r2SCAN+rVV10 predicts that the tetragonal (P42/nmc) phase of HfO$_{2}$ doped with Sr on 3.12% of cation sites, with 1.56% of the O sites vacant for charge compensation (fully relaxed Hf$_{31}$SrO$_{63}$ supercell, one special quasi-random structure) (remark: the tetragonal cell is distorted, and is tetragonal only on average; the atoms moved further after the cell was relaxed, which leaves some stress) has a density (ρ) of 10.300 g/cm^3 and an effective polar-mode frequency of 249 cm^-1. DFT-PBEsol predicts that antisite disorder in Cr$_{3}$Si (trichromium silicide) (Pm-3n) (long-range atomic order 0.75, ordered limit 1, random limit 0) has a D$_{calc}$ of 6.82 g/cm^3 and a ΔV/V$_{0}$ vs. the defect-free crystal with equal site count (uncertainty ≥ 0.5 percentage points) of 1.1 %. r2SCAN+rVV10 gives polar o-Hf$_{0.5}$Zr$_{0.5}$O$_{2}$ with 6.25% of the cations replaced by Ga and 1.56% of the O sites left vacant as compensation ((001)-oriented film at +1% biaxial strain, single Hf$_{15}$Zr$_{15}$Ga$_{2}$O$_{63}$ special quasirandom structure) a density (ρ) of 7.968 g/cm^3 and an effective polar-mode frequency of 283 cm^-1. r2SCAN+rVV10 predicts that Si-doped m-Hf$_{0.5}$Zr$_{0.5}$O$_{2}$ (P21/c), 6.25 cat% Si (fully relaxed Hf$_{15}$Zr$_{15}$Si$_{2}$O$_{64}$ supercell, one special quasi-random structure) has a density (ρ) of 7.704 g/cm^3 and an effective polar-mode frequency of 353 cm^-1. r2SCAN+rVV10 gives polar o-ZrO$_{2}$ with 18.8% of the cations replaced by Sc and 4.69% of the O sites left vacant as compensation (fully relaxed Zr$_{26}$Sc$_{6}$O$_{61}$ supercell, one special quasi-random structure) (remark: a more distorted form of the stress-free polar phase is lower) a density (ρ) of 5.584 g/cm^3 and an effective polar-mode frequency of 274 cm^-1. r2SCAN+rVV10 gives polar orthorhombic (Pca21) Hf0.5Zr0.5O2 with uncompensated vacancies on 3.12% of the O sites ((111) film at 0% biaxial strain, one quasi-random Hf16Zr16O62 cell) a density (ρ) of 8.254 g/cm^3 and an effective polar-mode frequency of 315 cm^-1. r2SCAN+rVV10 gives tetragonal (P42/nmc) ZrO2 with Mg on 6.25% of the cation sites and compensating vacancies on 3.12% of the O sites (clamped to the polar phase's (001) plane at -2% biaxial strain, in its own lowest orientation, one quasi-random Zr30Mg2O62 cell) a density (ρ) of 5.936 g/cm^3 and an effective polar-mode frequency of 228 cm^-1. DFT-PBEsol gives antisite disorder in Mo$_{3}$Al$_{8}$ (C2/m) (long-range atomic order 0.01, ordered limit 1, random limit 0) (remark: a cell changed shape, which a film might not allow) a D$_{calc}$ of 4.95 g/cm^3 and a ΔV/V$_{0}$ vs. the defect-free crystal with equal site count (uncertainty ≥ 0.5 percentage points) of 3.6 %. DFT-PBEsol predicts that randomly placed interstitial B atoms in Ru (ruthenium metal) (P6$_{3}$/mmc) (3.1 for every 100 atomic sites of the perfect crystal) has a D$_{calc}$ of 12.5 g/cm^3 and a ΔV/V$_{0}$ vs. the defect-free crystal with equal site count (uncertainty ≥ 0.5 percentage points) of 2.0 %. r2SCAN+rVV10 gives the tetragonal (P42/nmc) phase of ZrO$_{2}$ doped with La on 12.5% of cation sites, with 3.12% of the O sites vacant for charge compensation (+2% biaxial strain relative to the polar phase's (111) plane, lowest-energy orientation for this phase, one Zr$_{28}$La$_{4}$O$_{62}$ SQS cell) (remark: the tetragonal cell is distorted, and is tetragonal only on average) a density (ρ) of 5.973 g/cm^3 and an effective polar-mode frequency of 238 cm^-1. r2SCAN+rVV10 gives amorphous SrTiO$_{3}$ (remark: a learned potential made the glass) a mass per unit volume of 4.22 g/cm^3. r2SCAN+rVV10 gives polar o-Hf$_{0.5}$Zr$_{0.5}$O$_{2}$ with 12.5% of the cations replaced by Y and 3.12% of the O sites left vacant as compensation ((111)-oriented film at -2% biaxial strain, single Hf$_{14}$Zr$_{14}$Y$_{4}$O$_{62}$ special quasirandom structure) a density (ρ) of 7.915 g/cm^3 and an effective polar-mode frequency of 301 cm^-1. r2SCAN+rVV10 predicts that wurtzite GaN co-doped with Mg (25% of cation sites) and Zr (25% of cation sites) (fully relaxed Ga$_{24}$Mg$_{12}$Zr$_{12}$N$_{48}$ supercell, one special quasi-random structure) has a density (ρ) of 5.122 g/cm^3, an effective polar phonon frequency perpendicular to the c axis of 523 cm^-1 and an effective polar phonon frequency parallel to c of 405 cm^-1. r2SCAN+rVV10 predicts that polar o-Hf$_{0.5}$Zr$_{0.5}$O$_{2}$ with 3.12% of the cations replaced by Ba and 1.56% of the O sites left vacant as compensation ((001)-oriented film at 0% biaxial strain, single Zr$_{16}$Hf$_{15}$BaO$_{63}$ special quasirandom structure) has a density (ρ) of 8.102 g/cm^3 and an effective polar-mode frequency of 302 cm^-1. r2SCAN+rVV10 gives the tetragonal (P42/nmc) phase of ZrO$_{2}$ doped with Ca on 6.25% of cation sites, with 3.12% of the O sites vacant for charge compensation (-2% biaxial strain relative to the polar phase's (111) plane, lowest-energy orientation for this phase, one Zr$_{30}$Ca$_{2}$O$_{62}$ SQS cell) (remark: the tetragonal cell is distorted, and is tetragonal only on average) a density (ρ) of 5.899 g/cm^3 and an effective polar-mode frequency of 251 cm^-1. r2SCAN+rVV10 gives polar orthorhombic (Pca21) HfO2 with Mg on 3.12% of the cation sites and compensating vacancies on 1.56% of the O sites ((001) film at +3% biaxial strain, one quasi-random Hf31MgO63 cell) a density (ρ) of 9.851 g/cm^3 and an effective polar-mode frequency of 271 cm^-1.